Crystal; Case; Theory; Remark; Result
bare m-ZrO₂(1̄11) surface; "C atom (bonded to H, 2 C and Zr; one of 5 alike) of intact adsorbed ZrCp(NMe2)3, 0.75 nm⁻² coverage"; r²SCAN ΔSCF on r²SCAN+rVV10 geometries; not checked against measurements; "ΔEB(C 1s) relative to C(H, 2 C, Zr) in gaseous ZrCp(NMe2)3 0.27 eV; initial-state part of the C 1s shift (relative to C bonded to H, 2 C and Zr in gaseous ZrCp(NMe2)3) 1.21 eV; final-state (screening) part of the C 1s shift (relative to C bonded to H, 2 C and Zr in gaseous ZrCp(NMe2)3) -0.94 eV"
hydroxylated (001) surface of monoclinic HfO₂ with 7.6 bridging OH groups per nm²; "C atom (in C7H11HfN; bonded to 3 H and N; one of 2 alike) of the adsorbed product of the step O-H* + O-Hf(C5H5)(NMe2)2* → (O)2Hf(C5H5)(NMe2)* + HNMe2 (earlier: HfCp(NMe2)3 binds at O-H and loses NMe2 as HNMe2), 0.95 nm⁻² coverage"; r²SCAN ΔSCF on r²SCAN+rVV10 geometries; "not checked against measurements; the product may have lower forms"; "C 1s BE shift with respect to C attached to 3 H and one N in the free CpHf(NMe2)3 molecule -0.50 eV; initial-state contribution to the C 1s core-level shift relative to C bonded to 3 H and N in gas-phase HfCp(NMe2)3 0.56 eV; final-state term of ΔEB(C 1s) relative to C bonded to 3 H and N in gaseous Hf(C5H5)(NMe2)3 -1.06 eV"